Simulation summary

compound & symmetry & system & theory & atomic volume [Å³ per atom] \\
\hline
SnSeTe & Immm & at 4.5 GPa & HSE06+D3(BJ) & 29.1 \\
WMo4Ni & P3m1 & - & EAM (force field) & 16.5 \\